Simulation summary

- LuCuSnS<sub>3</sub> (#11): HSE06 lowest optical phonon at the zone centre (negative if imaginary) 43.83 cm⁻¹
- CsScCdBr<sub>6</sub> (#149): PBEsol lowest optical phonon at the zone centre (negative if imaginary) 30.40 cm⁻¹, mean electronic relative permittivity 3.279, long-wavelength refractive index (mean over directions) 1.811, birefringence (extraordinary less ordinary index) -0.185
- Sc<sub>2</sub>MnAuC (#123), at 4 GPa: HSE03 (remark: not the ground state) lowest optical phonon at the zone centre (negative if imaginary) 86.70 cm⁻¹
- FeRuB<sub>2</sub> (#44): MACE-MPA-0 (machine-learned potential) lowest optical phonon at the zone centre (negative if imaginary) 179.4 cm⁻¹
- LaCu<sub>4</sub>In (#216), +2% (001) biaxial strain, out-of-plane dimension fixed: PBEsol lowest optical phonon at the zone centre (negative if imaginary) 94.77 cm⁻¹
- AlB2-type yttrium disilicide: HSE06 lowest optical phonon at the zone centre (negative if imaginary) 132.9 cm⁻¹
- PbSH<sub>2</sub> (#8): r2SCAN+rVV10 (remark: doubtful: it relaxed to a cell whose proportions differ from the given one's by over 8%) lowest optical phonon at the zone centre (negative if imaginary) -92.76 cm⁻¹
- NaLiZnSnSe4 (Pc), on the lattice of NaLiZnGeSe4: r2SCAN lowest optical phonon at the zone centre (negative if imaginary) 36.01 cm⁻¹, mean electronic relative permittivity 5.189, long-wavelength refractive index (mean over directions) 2.278
- MgHgSn<sub>2</sub>P<sub>4</sub> (#82): r2SCAN lowest optical phonon at the zone centre (negative if imaginary) 52.71 cm⁻¹, mean lattice thermal conductivity at 300 K 4.969 W/(m K), lattice thermal conductivity across the c axis at 300 K 5.201 W/(m K), lattice thermal conductivity along the c axis at 300 K 4.505 W/(m K), mean lattice thermal conductivity at 300 K with a single isotope of each element 5.098 W/(m K)
- CdSbO<sub>2</sub>F (#11), -0.5% (100) biaxial strain: rVV10 lowest optical phonon at the zone centre (negative if imaginary) -31.84 cm⁻¹
- L12 ZrAl3 (Pm-3m), at 6 GPa: HISS lowest optical phonon at the zone centre (negative if imaginary) 245.0 cm⁻¹
- Al<sub>4</sub>NAs<sub>3</sub> (#38), +2% (010) biaxial strain: PET-OMAD-S (machine-learned potential) lowest optical phonon at the zone centre (negative if imaginary) -78.81 cm⁻¹